At the r²SCAN+rVV10 level, orthorhombic Rb$_{2}$Cu$_{2}$VTe$_{4}$ (space group C222) shows an abs(C$_{Q}$) for V of 1.95 MHz, a highest zero-field quadrupole resonance frequency of the V nuclei of 0.414 MHz, an EFG tensor eigenvalue V$_{zz}$ for Te of 10.5 ×10²¹ V/m² and a tellurium electric field gradient (EFG) asymmetry parameter of 0.50.
According to r2SCAN, Zn2GaTaN4 (space group Pmn21) has an abs(C$_{Q}$) for Ga of 9.20 MHz, a highest zero-field quadrupole resonance frequency of the Ga nuclei of 4.82 MHz, an EFG tensor eigenvalue V$_{zz}$ for Ta of -11.7 ×10²¹ V/m², a tantalum electric field gradient (EFG) asymmetry parameter of 0.77, an abs(C$_{Q}$) for Ta of 900 MHz and a highest zero-field quadrupole resonance frequency of the Ta nuclei of 181 MHz.
According to r2SCAN, rhombohedral ScAuAl$_{4}$Ge$_{2}$ (space group R-3m) has an abs(C$_{Q}$) for Ge of 9.12 MHz and a highest zero-field quadrupole resonance frequency of the Ge nuclei of 1.52 MHz.
At the r²SCAN+rVV10 level, orthorhombic RbLaZnTe$_{3}$ (space group Cmcm) shows an abs(C$_{Q}$) for La of 20.3 MHz, a highest zero-field quadrupole resonance frequency of the La nuclei of 4.34 MHz, an EFG tensor eigenvalue V$_{zz}$ for Zn of -3.42 ×10²¹ V/m², a zinc electric field gradient (EFG) asymmetry parameter of 0.36, an abs(C$_{Q}$) for Zn of 10.1 MHz and a highest zero-field quadrupole resonance frequency of the Zn nuclei of 2.95 MHz.
According to r2SCAN, tetragonal double perovskite Sr$_{2}$CaWO$_{6}$ has an abs(C$_{Q}$) for Ca of 0.530 MHz, a highest zero-field quadrupole resonance frequency of the Ca nuclei of 0.114 MHz, an EFG tensor eigenvalue V$_{zz}$ for W of 3.49 ×10²¹ V/m² and a tungsten electric field gradient (EFG) asymmetry parameter of 0.00.
According to r2SCAN, Zr2PdGa3 (space group P63/mmc) has an abs(C$_{Q}$) for Pd of 42.4 MHz, a highest zero-field quadrupole resonance frequency of the Pd nuclei of 12.7 MHz, an EFG tensor eigenvalue V$_{zz}$ for Ga of 5.87 ×10²¹ V/m², a gallium electric field gradient (EFG) asymmetry parameter of 0.83, an abs(C$_{Q}$) for Ga of 24.3 MHz and a highest zero-field quadrupole resonance frequency of the Ga nuclei of 13.5 MHz.
According to r2SCAN, tetragonal LaMg$_{2}$SnN (space group P4/mmm) has an abs(C$_{Q}$) for Mg of 12.8 MHz, a highest zero-field quadrupole resonance frequency of the Mg nuclei of 3.75 MHz, an EFG tensor eigenvalue V$_{zz}$ for Sn of 12.3 ×10²¹ V/m², a tin electric field gradient (EFG) asymmetry parameter of 0.00, an EFG tensor eigenvalue V$_{zz}$ for N of -6.38 ×10²¹ V/m² and a nitrogen electric field gradient (EFG) asymmetry parameter of 0.00.
At the r2SCAN level, Cs2Rb2PtO4 (space group C2/m) shows an abs(C$_{Q}$) for Rb of 25.5 MHz, a highest zero-field quadrupole resonance frequency of the Rb nuclei of 14.1 MHz, an EFG tensor eigenvalue V$_{zz}$ for O of 9.89 ×10²¹ V/m², an oxygen electric field gradient (EFG) asymmetry parameter of 0.25, an abs(C$_{Q}$) for O of 6.12 MHz and a highest zero-field quadrupole resonance frequency of the O nuclei of 1.81 MHz.
According to r²SCAN+U, rhombohedral Rb$_{2}$Pu$_{3}$TiO$_{12}$ (space group R-3) has an abs(C$_{Q}$) for Ti of 4.61 MHz and a highest zero-field quadrupole resonance frequency of the Ti nuclei of 0.988 MHz.
According to r2SCAN, Zr10Al3Sb3 (space group P-62m) has an abs(C$_{Q}$) for Sb of 138 MHz and a highest zero-field quadrupole resonance frequency of the Sb nuclei of 36.8 MHz.
According to r2SCAN, tetragonal Sr$_{2}$MgRh$_{4}$Ga$_{3}$ (space group P-4m2) has an abs(C$_{Q}$) for Mg of 2.19 MHz and a highest zero-field quadrupole resonance frequency of the Mg nuclei of 0.658 MHz.
At the r²SCAN+U level, tetragonal Cs$_{2}$CaU$_{2}$O$_{7}$ (space group I4/mmm) shows an abs(C$_{Q}$) for Ca of 0.094 MHz and a highest zero-field quadrupole resonance frequency of the Ca nuclei of 0.020 MHz.